Q: What does PBEsol give for aluminum arsenide (P4<sub>2</sub>/mnm, tetragonal)?
A: The calculated smallest direct gap is 1.535 eV.
In the lab, AlAs (zincblende, F-43m) shows a smallest direct gap of 3.03 eV (300 K, excitonic gap, high impurity content, photoluminescence).

Task: estimate the HSE06 result for ordered Cs<sub>0.5</sub>Rb<sub>0.5</sub>MgBi (P4mm, tetragonal).
Answer: calculated smallest direct gap 0.969 eV and hole mass (harmonic mean over directions) 0.404 m_e

Task: estimate the PBEsol0 result for Al<sub>3</sub>PAs<sub>2</sub> (I-4m2, tetragonal) (+1.6% (110) biaxial strain, out-of-plane dimension fixed).
Answer: calculated smallest direct gap 3.191 eV

Q: What does PBEsol give for zirconium(IV) nitride (R-3m, rhombohedral) ((0001)-plane biaxial strain: +0.8%)?
A: The calculated smallest direct gap is 0.991 eV.
In the lab, unstrained Zr3N4 (cubic Th3P4 type, I-43d) shows a band gap of 1.6 eV (direct; spectroscopy combined with theory, soft X-ray spectroscopy).